With HSE06 hybrid DFT, we obtain for BeCd3Te2Se2 (Cmm2) a mean distance from Te to its nearest neighbour of 2.484 Å.

Calculations on TeCl (C2/m) with r2SCAN+D3(BJ) yield a mean distance from Te to its nearest neighbour of 2.621 Å.

Calculations on SbAsTeSe2 (Cm) with r2SCAN+D3(BJ) yield a mean distance from Te to its nearest neighbour of 2.831 Å and a mean distance from Se to its nearest neighbour of 2.543 Å.